Simulation summary

According to LDA, the 3C-carborundum (110) surface (9.3 Å film, hydrogen-capped) has an IP of 5.22 eV.
According to LDA, the Ga2NP (11-20) surface [P3m1] (7.1 Å film) has an IP of 5.55 eV.